We ran HSE06 hybrid DFT on Fe2MnRu6Nb3 (Immm, no. 71) and found that its magnetic moment per atom is 1.22 μB/atom.